Simulation summary

compound	case	method	work function [eV]
nickel monoselenide (NiSe)	two-dimensional (2D) nanosheet	LDA	4.8